Within PET-OMAD-S (machine-learned potential), hexagonal NbB$_2$ (at 8 GPa) is found to have an atomic volume of 8.8 A^3/atom.